First-principles data

| crystal | symmetry | system | theory | remark | result |
|---|---|---|---|---|---|
| Sr$_2$RuRhGe$_2$ | P-4m2 | neutral Ru vacancy, supercell of 24 atoms | HISS | - | near-Fermi-level density of states (DOS, window half-width ≈ 0.4 eV) 0.440 states/eV per atom |
| AuCu3-type UAl$_3$(111) slab | - | 9.7 Å slab | PBEsol+SOC | not the ground state; doubtful | near-Fermi-level density of states (DOS, window half-width ≈ 0.2 eV) 1.774 states/eV per atom; maximum local spin moment 1.762 μB; largest magnitude of the atomic orbital moment μ$_L$ 2.266 μB |
| ScNbPd$_{14}$ | P4/mmm | neutral Pd vacancy (site 1 of 5), supercell of 32 atoms | r2SCAN | - | average outward relaxation of the first-neighbor shell around the defect -0.014 Å; displacement d$_{max}$ of the most displaced host atom 0.024 Å |
| MgIrZn$_2$(100) slab | I-4m2 | 5.6 Å slab | PET-MAD-S 1.6 (machine-learned potential) | - | specific surface energy 1.49 J/m^2 |